Task: estimate the PBE+D3(BJ) result for In2PSb (space group R3m) (remark: doubtful: it includes the strain energy of another functional's geometry).
Answer: formation enthalpy -0.1 eV/atom

Q: What does GGA-PBEsol give for KNaBi8O12I2 (space group Immm)?
A: The formation enthalpy is -1.1 eV/atom.

Q: What does GGA-PBEsol give for PbSi3GeC5 (space group R3m)?
A: The formation enthalpy is 0.4 eV/atom.

Q: What does GGA-PBE give for Ge2BiSbTe5 (space group Cm)?
A: The formation enthalpy is -0.1 eV/atom.

Q: What does GGA-PBE give for Cd2InSbS4Br2 (space group Cm)?
A: The formation enthalpy is -0.6 eV/atom.

Q: What does GGA-PBE give for Sr5Sb3O12 (space group P-1)?
A: The formation enthalpy is -2.2 eV/atom.

Q: What does DFT-LDA give for a nanosheet of WCSe (space group Pmn2_1) (1 ML) (remark: doubtful: it includes the strain energy of another functional's geometry)?
A: The formation enthalpy is 0.5 eV/atom.

Q: What does PET-OMAD-S (machine-learned potential) give for a sheet of MoSSe (space group Cm) (1 layer) (remark: doubtful: it includes the strain energy of another functional's geometry)?
A: The formation enthalpy is -0.8 eV/atom.

Q: What does PET-OMat-S (machine-learned potential) give for Ca3Ag3AsP2 (space group P-62c)?
A: The formation enthalpy is -0.8 eV/atom.

Task: estimate the PET-OMat-S (machine-learned potential) result for Cs4Sb3P3 (space group Cm).
Answer: formation enthalpy -0.4 eV/atom

Task: estimate the SevenNet-0 (machine-learned potential) result for the Pt-Ag-Cu compound PtAgCu3 (space group R3m).
Answer: formation enthalpy 0.0 eV/atom

Task: estimate the r2SCAN+D3(BJ) result for InGaSeTe (space group R3m) (remark: doubtful: it includes the strain energy of another functional's geometry).
Answer: formation enthalpy -0.5 eV/atom

Q: What does SevenNet-0 (machine-learned potential) give for scheelite-type zirconium germanate?
A: The formation enthalpy is -2.5 eV/atom.

Task: estimate the DFT-LDA result for AlBNP (space group Cm) (remark: doubtful: it includes the strain energy of another functional's geometry).
Answer: formation enthalpy -0.6 eV/atom

Q: What does GGA-PBE give for gallium aluminum indium oxide (Ga6AlInO12) (space group P1) (remark: doubtful: it includes the strain energy of another functional's geometry)?
A: The formation enthalpy is -1.8 eV/atom.

Q: What does GGA-PBEsol give for Zn5S4Se (space group Imm2)?
A: The formation enthalpy is -0.8 eV/atom.

When SnO (P4/nmm) is measured, the formation enthalpy is -280.7 kJ/mol (298 K).
Task: estimate the DFT-LDA result for α-tin monoxide (space group P4/nmm) (remark: doubtful: it includes the strain energy of another functional's geometry).
Answer: formation enthalpy -1.5 eV/atom

Task: estimate the r²SCAN result for the Mn-Fe-Pt-Ni compound MnFePtNi (space group P4mm) (remark: doubtful: it includes the strain energy of another functional's geometry).
Answer: formation enthalpy -0.3 eV/atom

Task: estimate the GGA-PBE result for HfTiGeSi3 (space group C2) (remark: doubtful: it includes the strain energy of another functional's geometry).
Answer: formation enthalpy -0.5 eV/atom

Q: What does r²SCAN give for tantalum niobium carbide (Ta2NbC3) (space group C2/m)?
A: The formation enthalpy is -0.7 eV/atom.

Task: estimate the MACE-MPA-0 (machine-learned potential) result for a nanosheet of HfTiN2Cl2 (space group Pmm2) (1 ML) (remark: doubtful: it includes the strain energy of another functional's geometry).
Answer: formation enthalpy -1.8 eV/atom

In the lab, Cu2O (Pn-3m) shows a formation enthalpy of -0.5897 eV/atom (298 K).
Task: estimate the GGA-PBE result for copper(I) oxide (space group Pn-3m) (remark: doubtful: it includes the strain energy of another functional's geometry).
Answer: formation enthalpy -0.4 eV/atom

Q: What does MACE-MPA-0+D3(BJ) (machine-learned potential) give for aluminum gallium oxide (AlGa3O6) (space group Cm)?
A: The formation enthalpy is -2.4 eV/atom.

Q: What does GGA-PBE give for a nanosheet of Pt4Se5STe2 (remark: doubtful: it includes the strain energy of another functional's geometry)?
A: The formation enthalpy is -0.3 eV/atom.

Q: What does PBE+D3(BJ) give for CsKSe3 (space group Cm) (remark: doubtful: it includes the strain energy of another functional's geometry)?
A: The formation enthalpy is -0.8 eV/atom.

Q: What does PET-OMat-S+D3(BJ) (machine-learned potential) give for W3MoSe4Te3S (space group Pm)?
A: The formation enthalpy is -0.4 eV/atom.

Task: estimate the DFT-LDA result for cesium thallium magnesium chloride (CsTlMg2Cl6) (space group P-6m2) (remark: doubtful: it includes the strain energy of another functional's geometry).
Answer: formation enthalpy -1.9 eV/atom

Task: estimate the DFT-LDA result for Ni2GeSi (space group P2_1/m) (remark: doubtful: it includes the strain energy of another functional's geometry).
Answer: formation enthalpy -0.4 eV/atom

Task: estimate the PET-OMat-S (machine-learned potential) result for HfZrTi2Ge2Si6 (space group C2).
Answer: formation enthalpy -0.5 eV/atom

Task: estimate the GGA-PBEsol result for In2GaPAs2 (space group Imm2).
Answer: formation enthalpy -0.2 eV/atom

Task: estimate the DFT-LDA result for the Sr-Ag-Sn compound SrAg2Sn2 (space group I4/mmm).
Answer: formation enthalpy -0.4 eV/atom

Q: What does GGA-PBEsol give for Mg2Zn2S3Se (space group Pmm2)?
A: The formation enthalpy is -1.1 eV/atom.